First-principles data

one Ta atom adsorbed on the Rh(111) slab with an applied equibiaxial tensile strain of 1.5% was studied in PBEsol, where its shortest interatomic distance to Rh at the equilibrium adsorption site (lowest in energy) equals 2.33 angstrom, its height above the topmost atom of the clean surface at the most stable adsorption site equals 1.68 angstrom, its Bader charge q in the most favorable site equals 1.04 e, its adatom spin moment magnitude (Hirshfeld) at the preferred adsorption site equals 0.00 μ_B and its hcp−fcc hollow-site energy difference equals -0.252 eV.